rev-vdW-DF2 run on CCC on the mixed aluminum/ruthenium-terminated RuAl (110) surface finished: shortest C-Ru distance (adsorbate C, surface Ru) = 1.90 Å, shortest C-Al distance (adsorbate C, surface Al) = 2.19 Å, longest C-C bond length in the adsorbate = 1.37 Å
rev-vdW-DF2 run on CH₂ on Ru(0001) with 11.8 preadsorbed F atoms per nm², slab area 1.02 × 10⁻¹⁴ cm² per cell finished: shortest C-Ru distance (adsorbate C, surface Ru) = 2.06 Å, shortest H-Ru distance (adsorbate H, surface Ru) = 1.91 Å, r_max(C–H), adsorbate-internal bonds = 1.18 Å